Computed values

formula; symmetry; case; functional; remark; ΔE_sub [eV]
MnCrAs; P4/nmm; Mg incorporated on the Mn sublattice, site fraction 1/8; r²SCAN; doubtful: it includes the strain energy of another functional's geometry; -0.64
Mo3Ti; Fm-3m; Ta incorporated on the Ti sublattice, site fraction 1/8; PET-MAD-S 1.6 (machine-learned potential); -; 0.06
Ga4InSb5; I-4; Pb incorporated on the Ga sublattice, site fraction 1/12; HSE; -; 1.47
Zr3GeN; Cmcm; Mo substituting for Zr (14-fold site), 1 in 18; r²SCAN; -; 1.84
TiW7; Im-3m; Mg substituting for Ti, 1 in 4; PET-OMAD-S (machine-learned potential); -; 2.39
NbTa2Cr3C6; P3m1; P incorporated on the C sublattice (site 5 of 6), site fraction 1/24; PET-OMat-S (machine-learned potential); -; 0.14
CuLuSi; P63/mmc; La incorporated on the Lu sublattice, site fraction 1/8; HSE; -; 0.25
Ti3Se4; P63/m; Y substituting for Ti, 1 in 12; rev-vdW-DF2; doubtful: it includes the strain energy of another functional's geometry; -0.55
AlCu4Y2Ge3; C222; Sb incorporated on the Ge sublattice (5-fold site), site fraction 1/9; LDA; doubtful: it includes the strain energy of another functional's geometry; 0.32
ScZr2Al; P4/mmm; Hf substituting for Zr, 1 in 16; r²SCAN; doubtful: it includes the strain energy of another functional's geometry; 0.16
Cu3AsS4; P-43m; Ge substituting for S, 1 in 16; LDA; -; 1.49
fergusonite NbYO4; C2/c; Ru incorporated on the Nb sublattice, site fraction 1/4; SevenNet-0+D3(BJ) (machine-learned potential); -; 6.85
Ti2WCuAl8; Amm2; Hg substituting for Al (next to 6 Al, 2 Cu, 2 Ti and 2 W), 1 in 24; r²SCAN; -; 0.98
Mo3V4; R-3m; Ti incorporated on the vanadium sublattice (site 1 of 2), site fraction 1/16; LDA; doubtful: it includes the strain energy of another functional's geometry; 0.19
IrTaSi; Pnma; Al incorporated on the Si sublattice, site fraction 1/8; GGA-PBEsol; -; 0.97
Sn2Ge2SSe7; P1; Cl incorporated on the Se sublattice (site 6 of 7), site fraction 1/14; rVV10; -; -1.34
Sc2AgGa; P4/mmm; Zn substituting for Ga, 1 in 8; PET-MAD-S 1.6 (machine-learned potential); -; 0.32
MgLa2Ga2; P4/mbm; Li substituting for Ga, 1 in 12; HSE; -; 1.20
Ta2Nb3VN6; P-6m2; Pb substituting for Nb (site 2 of 2), 1 in 12; r²SCAN+SOC; -; 7.26
VN; I41md; Pb substituting for V, 1 in 18; LDA; doubtful: it includes the strain energy of another functional's geometry; 9.33
AlGa4P2Sb3; R3m; Zn incorporated on the Ga sublattice (site 3 of 4), site fraction 1/16; r²SCAN+D3(BJ)+SOC; doubtful: it includes the strain energy of another functional's geometry; 0.15
kesterite SnZnCu2S4; -; C incorporated on the S sublattice, site fraction 1/16; vdW-DF2; doubtful: it includes the strain energy of another functional's geometry; 3.90
A15 AuTa3; -; Ti incorporated on the Au sublattice, site fraction 1/8; PET-MAD-S 1.6 (machine-learned potential); -; -0.34
Cu4KS3; P4/mmm; Ba incorporated on the K sublattice, site fraction 1/4; r²SCAN; -; -2.07
Nb2PdS4Se2; C2/m; Ga incorporated on the Pd sublattice, site fraction 1/5; TM; doubtful: it includes the strain energy of another functional's geometry; 0.31
Ga4AgAu3Ba2; C222; Cs incorporated on the Ba sublattice, site fraction 1/6; HSE; -; 2.30
NbTaHfC3; P4mm; Ti incorporated on the Ta sublattice (site 2 of 2), site fraction 1/8; PET-OMat-S (machine-learned potential); -; -0.64
Au2Cu2Sn; P4/mbm; Sb substituting for Sn, 1 in 6; GGA-PBEsol; -; 0.41
Pd2BaPSb; Fmmm; S incorporated on the P sublattice, site fraction 1/6; r²SCAN; -; -0.54
Cd3Mg2Se2Te3; Cm; Bi incorporated on the Te sublattice (site 2 of 3), site fraction 1/9; WC; doubtful: it includes the strain energy of another functional's geometry; 2.04
theta-TaN; -; Ba incorporated on the Ta sublattice, site fraction 1/18; PET-OMAD-S (machine-learned potential); -; 6.33
Ag3NO3Se; R3c; P substituting for Se, 1 in 4; rev-vdW-DF2; doubtful: it includes the strain energy of another functional's geometry; -5.21